formula	symmetry	case	theory	result	experiment
NaCr3O8	C2/m	O-site N (site 3 of 3), site fraction 1/24	LDA	total spin moment per cell 8 Bohr magnetons; maximum spin magnetic moment on a single atom 2.642 Bohr magnetons	-
MoNi2Si2	P4/mbm	(100)-oriented surface, slab thickness = 16.8 Å	HISS	near-Fermi-level density of states (DOS, window half-width ≈ 0.2 eV) 0.251 states/eV per atom	-
Sc3Te2S2	C2/m	-	PBEsol	bulk modulus 62 GPa	-
La2O3	R-3c	(0001)-oriented surface, slab thickness = 10.3 Å	r²SCAN+D4	electron affinity χ 0.55 eV	La2O3 (P-3m1): electron affinity 1.9 eV
Ca2Pt4AgGa3	P-4m2	neutral Pt vacancy (site 1 of 3), 30-atom cell	MS-B86bl	near-Fermi-level density of states (DOS, window half-width ≈ 0.4 eV) 0.383 states/eV per atom	-
Zr2TiRuN4	P2_1/m	-	PBEsol	average volume per atom 10.5 Å^3/atom	-
Ta3Nb2Au	P4/mmm	neutral vacant Au site, 24-atom host supercell	mTASK	near-Fermi-level density of states (DOS, window half-width ≈ 0.4 eV) 0.865 states/eV per atom	-
ZrTi4	I4/m	(101)-oriented surface, slab thickness = 10.5 Å	EAM (force field)	surface energy γ 1.57 J m-2	-